Calculated properties

Task: estimate the ωB97M-V with measured sublimation enthalpies result for the reaction MoO2Br2(g) + 3 HCOOH(g) → Mo(s) + 3 CO2(g) + 2 HBr(g) + 2 H2O(g) (remark: this method missed its lab check).
Answer: reaction enthalpy ΔH at T = 298 K -1.36 eV